Calculated properties

With r2SCAN+rVV10, we obtain for SiH4 adsorbed on Si0.5Ge0.5(100), with OH on each dimer's Si and H on its Ge, on alternate sides of the row (coverage 0.82 per nm², intact) (remark: one random arrangement of the alloy) a shortest nonbonded Si···O distance between adsorbate Si and surface O of 2.92 angstrom and a largest Si-H bond length change upon adsorption of 0.016 angstrom.

Calculations on trisilylamine adsorbed on amorphous SiO2 with 4.1 Si-CH3 per nm² (coverage 0.69 per nm², intact) with r2SCAN+rVV10 (remark: one small patch, and a learned potential made the glass) yield a shortest nonbonded Si···O distance between adsorbate Si and surface O of 3.20 angstrom.